gas-phase reaction MoOF4 + Si(NH2)(OSiH3)3 → Mo(OSi(OSiH3)3)(NH2)F4, second reactant: a molecular model of an amino group on oxide; surface modeled: silicon oxynitride by transition-state theory with Eckart tunneling on PW6B95-D3(BJ)//ωB97X-D3(BJ) (remark: not checked against measurements) => log10 rate constant (cm3 molecule-1 s-1, 100 °C, high-P limit) -28.4, log10 rate constant (cm3 molecule-1 s-1, 200 °C, high-P limit) -25.9, log10 rate constant (cm3 molecule-1 s-1, 300 °C, high-P limit) -24.3, log10 rate constant (cm3 molecule-1 s-1, 400 °C, high-P limit) -23.1
4H-SiC, Si-site Au (Au$_{\mathrm{Si}}$), at a hexagonal (h) Si lattice site, total spin moment 2 μB in the +1 charge state and 3 μB in the 0 charge state by DFT-r2SCAN (remark: such values missed their lab check) => 0 K emission peak width (FWHM) for capture of a CBM electron by the +1 charge state 0.32 eV
Al-terminated RuAl(100) with an adlayer of NO, simulation cell of 1.07 nm² in the surface plane by rev-vdW-DF2 (remark: not checked against measurements; the surface itself rearranges; at best metastable in rev-vdW-DF2; the program warned about an electronic state) => average binding energy per adsorbate at 12.1 per nm², with negative meaning bound -2.39 eV
isolated neutral Ga–Rb diatomic system, lowest electronic state found, relative to the separated-atom limit by scalar-relativistic PBE0 (remark: not checked against measurements) => potential energy of interaction with the atoms 1.2 Å apart 61.11 eV, potential energy of interaction with the atoms 1.3 Å apart 41.88 eV, potential energy of interaction with the atoms 1.4 Å apart 28.95 eV, potential energy of interaction with the atoms 1.5 Å apart 20.21 eV, potential energy of interaction with the atoms 1.6 Å apart 14.26 eV, potential energy of interaction with the atoms 1.8 Å apart 7.252 eV
amorphous InGaZnO4, O atom (bonded to 1 In, 1 Ga and 1 Zn at 1.81 to 2.21 Å), defect-free, quenched sample 4 by r²SCAN with semicore states (remark: such values missed their lab check; a learned potential made the glass) => ¹⁷O quadrupolar coupling constant C_Q 4.49 MHz
hydroxylated (-111) face of monoclinic-phase ZrO$_2$ with bridge-bonded OH at an areal density of 4.5 nm⁻², band of the symmetric C-H stretch of CH3 bonded to Si (3 modes per cell) at the reacting site after the step O-H* + SiMe3(NMe2) → O-SiMe3* + HNMe2, lateral cell size 1.3 nm² by DFT-PBEsol (remark: not checked against measurements; the product may have lower forms) => integrated IR absorption intensity per cell, polarised along the surface normal 2.3 km/mol
monoclinic HfO$_2$, Hf-site Cu (Cu$_{\mathrm{Hf}}$), spin-polarized, total moment 2 μB at charge state -1 and 1 μB at charge state -2, not the lowest-energy structure but a metastable one at charge state -2 by DFT-HSE06 (remark: the spin is unsure; such energies were too low in their lab check) => vertical photoluminescence energy for electron capture at charge -1 3.03 eV, Franck-Condon photoionization energy for electron release from charge -2 4.92 eV
gas-phase reaction Si(CH3)3(N(CH3)2) + cyclo[CH2SiH2CH2SiH2] → Si(CH3)3(CH2SiH2CH2SiH2N(CH3)2), second reactant: a molecular model of a carbosilane ring of two Si; surface modeled: a low-k organosilicate by PBE0-D3(BJ)//ωB97X-D3(BJ) (remark: not checked against measurements) => enthalpy change of the reaction at 298 K -94.0 kJ/mol